{"compound": "AlNbO4", "space_group": "F-43m", "system": "at 8 GPa", "method": "LDA", "remark": "without LO-TO splitting", "top optical phonon [cm-1]": 1149}
{"compound": "Rb₂Mg₂PSb", "space_group": "P4mm", "method": "r²SCAN", "density [g/cm³]": 3.391, "mean distance to the nearest neighbour [Å]": 3.035, "lattice constant a [Å]": 4.687, "lattice constant c [Å]": 8.298, "mean distance from the Rb site to its 13 nearest neighbours [Å]": 3.827}
{"compound": "Pb₃ZnSTe₃", "space_group": "R3m", "system": "fixed Hg₃ZnSTe₃ cell", "method": "HSE06", "density of states within about 0.2 eV of the Fermi level [states/eV per atom]": 0.069}
{"compound": "CaZrGe₂O₇", "space_group": "C2", "method": "r²SCAN", "remark": "doubtful", "hole mass (harmonic mean over directions) [m_e]": 2.151}
{"compound": "silica", "space_group": "C2/m", "method": "PBEsol", "highest zone-centre vibration of the computed cell [cm⁻¹]": 959.5}
{"compound": "Ba₂Ga", "space_group": "I4/mmm", "method": "PBEsol+D3+SOC", "density of states within about 0.2 eV of the Fermi level [states/eV per atom]": 0.716, "mean Fermi velocity [10⁵ m/s]": 4.821}
{"compound": "CsAgC₂", "space_group": "P4/mmm", "method": "PBEsol", "lowest optical phonon at the zone centre (negative if imaginary) [cm⁻¹]": 28.99}
{"compound": "Ti₆O", "space_group": "P-31m", "system": "+3.6% strain along the [0001] axis, no transverse cell relaxation", "method": "PBEsol+DMFT", "calculated band gap [eV]": 0.00}
{"compound": "BaTiAs₂", "space_group": "P6₃/mmc", "system": "fixed BaHfAs₂ cell", "method": "r²SCAN", "lowest optical phonon at the zone centre (negative if imaginary) [cm⁻¹]": 56.77}
{"compound": "In₂Al₂PSb₃", "space_group": "P-4m2", "method": "SCAN", "calculated smallest direct gap [eV]": 0.600}
{"compound": "LaAuNiZn", "space_group": "R3m", "method": "PBEsol", "resistivity times mean free path, ρλ (mean over directions) [10⁻¹⁶ Ω m²]": 13.52, "resistivity times mean free path, ρλ (in the basal plane) [10⁻¹⁶ Ω m²]": 11.63, "resistivity times mean free path, ρλ (along c) [10⁻¹⁶ Ω m²]": 20.02, "Poisson's ratio (Hill average)": 0.348, "longitudinal speed of sound in a polycrystal [km/s]": 3.675, "transverse speed of sound in a polycrystal [km/s]": 1.773}
{"compound": "ScGaAlN₃", "space_group": "P3m1", "system": "-1.5% equibiaxial strain in (0001)", "method": "PBEsol", "energy relative to the unstrained cell [meV/atom]": 8.343, "mean in-plane stress, positive in tension [GPa]": -9.048}
{"compound": "D022 VNi₃", "space_group": "I4/mmm", "system": "uniaxially strained by +1.6% along [001]", "method": "HSE06", "density of states within about 0.2 eV of the Fermi level [states/eV per atom]": 0.366, "mean Fermi velocity [10⁵ m/s]": 4.490, "energy relative to the unstrained cell [meV/atom]": 1.927, "uniaxial stress, positive in tension [GPa]": 3.699}
{"compound": "Sc₂GeS", "space_group": "P6₃/mmc", "method": "HSE06", "bulk modulus [GPa]": 84}
{"compound": "Mg₄In₃Ga", "space_group": "P4/mmm", "method": "PBEsol", "density of states within about 0.2 eV of the Fermi level [states/eV per atom]": 0.368}
{"compound": "BiSc₃In₂N₆", "space_group": "P3m1", "method": "HSE06", "energy of formation [eV/atom]": -0.73}